Simulation summary

DD-PBE0 on HSE06 geometries run on α-alumina, pair made of substitutional Ca on the Al site and substitutional Ca on the Al site, charge -1, spin 1/2, about C1 symmetry, nucleus: Ca with 6 O at 2.08 to 2.34 Å, part of the defect, 2.12 Å from the atom with the most spin (remark: the isotropic part lacks core polarization) finished: isotropic ⁴³Ca hyperfine coupling a = -14.1 MHz, axial ⁴³Ca hyperfine coupling b (A∥ = a + 2b) = -4.15 MHz
DD-PBE0 on HSE06 geometries run on β-Ga2O3 (C2/m), Ca on Ga's site next to interstitial H, charge +1, spin 1/2, on the Ga site with 6 O at a mean 2.00 Å, about C1 symmetry, nucleus: Ca with 6 O at 2.14 to 2.31 Å, part of the defect, 2.31 Å from the atom with the most spin (remark: the isotropic part lacks core polarization) finished: isotropic ⁴³Ca hyperfine coupling a = 2.16 MHz, axial ⁴³Ca hyperfine coupling b (A∥ = a + 2b) = -0.51 MHz
DD-PBE0 on HSE06 geometries run on monoclinic zirconia (P2₁/c), pair made of substitutional Ca on the Zr site and substitutional Ti on the Zr site, charge -1, spin 1/2, about C1 symmetry, nucleus: Ca with 7 O at 2.20 to 2.56 Å, part of the defect, 4.54 Å from the atom with the most spin (remark: this charge is never the stable one; the isotropic part lacks core polarization) finished: isotropic ⁴³Ca hyperfine coupling a = -3.30 MHz, axial ⁴³Ca hyperfine coupling b (A∥ = a + 2b) = -0.77 MHz
PBEsol on HSE06 geometries run on gallium nitride, pair made of substitutional Ca on the Ga site and substitutional Zn on the Ga site, charge -1, spin 1/2, about Cs symmetry, nucleus: Ca with 4 N at 2.21 to 2.26 Å, part of the defect, 2.23 Å from the atom with the most spin (remark: the isotropic part lacks core polarization) finished: isotropic ⁴³Ca hyperfine coupling a = -0.03 MHz, axial ⁴³Ca hyperfine coupling b (A∥ = a + 2b) = -5.56 MHz